Computed values

PBE0-D3(BJ) on r2SCAN+rVV10 geometries run on Al₃O₃N glass, one triplet O2 molecule, at one cell's bottleneck, centred 1.4 Å from the nearest atom of the undisturbed glass, closest contact O to Al 2.03 Å (remark: not checked against measurements; a learned potential made the glass; bonds of the glass change; the search can miss sites where the gas takes an electron or reacts; for the intact gas, which may also react with the glass; the gas reacts beyond the saddle; the gas is partly an ion, which semilocal DFT favours; some of the gas's spin passes to the glass; another electronic state may be lower) finished: diffusion activation energy ED (maximum along the most favourable pathway through the glass, measured from the most stable site) = 3.10 eV
r2SCAN+rVV10 run on GeS₂ glass, one CO2 molecule (remark: not checked against measurements; a learned potential made the glass; in some cells a structure isn't fully relaxed, or the barrier is only a lower bound for its path) finished: energy barrier for diffusion along the easiest path through the glass (highest point minus lowest-energy site, median of 5 supercells) = 0.72 eV, ZPE-corrected diffusion barrier (highest point on the lowest-barrier path through the glass, relative to the most stable site, median of 5 cells) = 0.73 eV